When CoCuF3 (space group #167) is calculated with r²SCAN+U, the formation energy per atom is -1.79 eV per atom.
As measured, BaGe2 (orthorhombic BaSi2 type, Pnma) has a density of 5.14 g/cm³. When barium digermanide (BaGe2) (space group #194) is calculated with r²SCAN, the calculated density is 5.64 g/cc, the E_compound − E_competing phases is 44 meV atom⁻¹, the atomization energy per atom is 3.85 eV per atom and the electronic density of states at the Fermi level N(EF) is 0.20 per eV per atom.
We ran r²SCAN+U on V2Mn3K2O9 (space group #164) (remark: the magnetic order is undecided) and found that its max. atomic moment is 3.99 Bohr magnetons and its saturation magnetization is 0.25 T.
We ran HSE06+D3 on IrPSe (space group Pbca) and found that its magnetization M is 0.00 μB/atom.
We ran r²SCAN+U on VOsNa2O6 (space group #146) (remark: the magnetic order is undecided) and found that its magnetization M is 0.30 μB/atom.
We ran HSE on FeBaO2F (space group #194) and found that its computed bandgap is 3.28 eV.
When CsCuTe (space group Pnma) is calculated with r²SCAN, the magnetization M is 0.00 μB/atom.
In the lab, ScBr3 (R-3) shows a density of 3.914 g/cm³ and a cohesive energy of 3.68 eV per atom (heats of formation). When scandium bromide (ScBr3) (space group #148) is calculated with r²SCAN+rVV10, the calculated density is 3.95 g/cc, the E_compound − E_competing phases is -342 meV atom⁻¹ and the atomization energy per atom is 4.12 eV per atom.